| Crystal | Symmetry | Functional | Mixing enthalpy with respect to Cmc21 Ba2YInSe5 and Cmc21 Ba2YScSe5 [meV/atom] | Orientationally averaged effective hole mass (harmonic average) [m_0] |
|---|---|---|---|---|
| Ba4Y2ScInSe10 | No. 8 | PBEsol | 3.484 | 0.458 |